Simulation summary

Within LDA, LaTi₂Ir₂ in I4/mmm is found to have a mean density of states in a window of roughly ±0.2 eV centred on EF of 0.970 states/eV per atom.